Simulation summary

| Crystal | Space group | Case | Theory | Mn–B nearest-neighbour bond length for charge +2 [angstrom] | Mn–B nearest-neighbour bond length for charge +1 [angstrom] | Mn–B nearest-neighbour bond length for charge -1 [angstrom] |
|---|---|---|---|---|---|---|
| BN | F-43m | interstitial Mn | DD-RSH-CAM | 1.79 | 1.78 | 1.81 |